DFT results

compound; space group; system; theory; remark; result
NbMoS₂Se₂; P3m1; neutral antisite sulfur on the molybdenum sublattice, simulation box of 24 atoms; GFN1-xTB (tight binding); doubtful: it relaxed to a cell whose proportions differ from the given one's by over 8%; electronic density of states near the Fermi level (within about 0.4 eV) 0.734 states/eV per atom
ZrHf₅C₅N; Cm; -; PET-MAD-S 1.6 (machine-learned potential); -; cell volume per atom 12.5 Å^3/atom
Ta₃C₂N; R32; -; r²SCAN; -; "electronic density of states near the Fermi level (within about 0.4 eV) 0.600 states/eV per atom; maximum phonon frequency at Γ (simulation cell) 597.9 1/cm; excess enthalpy over a mechanical mixture of P6̄m2 TaN and P6̄m2 TaC -19.06 meV per atom"
TiSn3S8; R-3m; Te substituting for S (next to 2 Sn and 1 Ti), 1 in 16; GGA-PBEsol; -; ΔE_sub 0.70 eV